{"formula": "atomic F adsorbed on θ-TaN(0001), with a full layer of NH in the places of the next N", "case": "coverage 1.12 per nm²", "xc": "r2SCAN+rVV10", "remark": "an idealized termination; at best metastable, as a reacted form is lower in r2SCAN+rVV10; a bond of the surface opens", "shortest F(adsorbate)-Ta(surface) bond length [Å]": 1.92}
{"formula": "F* + Si₃H₈* → HF* + SiH₃SiH₂SiH₂* on Si-terminated Mo₃Si(110)", "xc": "harmonic transition-state theory on rev-vdW-DF2", "remark": "this method missed its lab check on barriers", "log₁₀(k1/s⁻¹), forward step, per site with θ = 1 for each adsorbed reactant, T = 200 °C": -3.2, "log₁₀(k1/s⁻¹), forward step, per site with θ = 1 for each adsorbed reactant, T = 300 °C": -0.3, "log₁₀(k1/s⁻¹), forward step, per site with θ = 1 for each adsorbed reactant, T = 400 °C": 1.7}
{"formula": "a-InGaZnO (In:Ga:Zn = 3:1:2)", "case": "O atom (bonded to 2 In and 1 Zn at 1.95 to 2.06 Å), defect-free, quenched sample 7", "xc": "r2SCAN with semicore states", "remark": "such values missed their lab check; a learned potential made the glass", "¹⁷O NMR quadrupolar coupling parameter C_Q [MHz]": 4.92}
{"formula": "Mg2Ir5B2As", "sg": "P4/mbm", "case": "r2SCAN structure", "xc": "PBEsol + Boltzmann transport with a constant mean free path", "remark": "not checked against measurements", "relative resistivity change in a transverse magnetic field (orbital effect, averaged over three axes, B times mean free path of 100 T nm) [%]": 4.8, "relative resistivity change in a transverse magnetic field (orbital effect, averaged over three axes, B times mean free path of 1000 T nm) [%]": 77, "three-axis-averaged longitudinal orbital magnetoresistance at Bλ = 100 T·nm [%]": 3.5, "three-axis-averaged longitudinal orbital magnetoresistance at Bλ = 1000 T·nm [%]": 44}